Computed values

We ran MS1 on Ni2La2GeSi in #187 and found that its density of electronic states g(E) within roughly 0.4 eV on either side of the Fermi level is 0.884 states/eV per atom.
We ran DFT (r2SCAN) on a neutral Ag vacancy in ScAgTe2 in P-421m (32-atom cell) and found that its average nearest-neighbor outward relaxation at the defect site is -0.128 Å and its maximum displacement of a host atom from its unrelaxed position is 0.207 Å.
We ran DFT (r2SCAN) on Mo11Ti in #12 and found that its density of electronic states g(E) within roughly 0.4 eV on either side of the Fermi level is 0.532 states/eV per atom.
When a Sr-on-K substitution (Sr_K) (site 1 of 2) in LaK3Br6 in #148 (sublattice concentration 1/12) is calculated with DFT (r2SCAN) (remark: doubtful: the moment doesn't fit the electron count, so bands are partly filled on this k-mesh), the calculated largest gap near EF is 5.103 eV and the calculated electronic gap between occupied and empty levels is 0.000 eV.